amorphous HfO2 bearing 6.7 fluorine atoms per square nanometer, surface Hf atom (bonded to 3 F and 3 O, and to Cl of the adsorbate; 2.6 Å below the adsorbate-free surface's top heavy atom) beside intact adsorbed TiCl4, coverage 0.84 per nm² | PBEsol ΔSCF on r2SCAN+rVV10 geometries (remark: its lab check passed, but had no case like this; one small patch, and a learned potential made the glass; the surface is metastable, as it has a lower form; a bond of the surface opens; less sure for a transition metal in a compound) | XPS chemical shift of Hf 4f7/2 from the substrate component: 0.32 eV